First-principles data

Formula  Theory  Remark  Pairing energy (neutral pair from neutral constituents, isolated defects minus complex) [eV]
Cl on S's site beside Cl on S's site in the same plane in free-standing monolayer 2H-MoS2  HSE06  not checked against measurements  0.36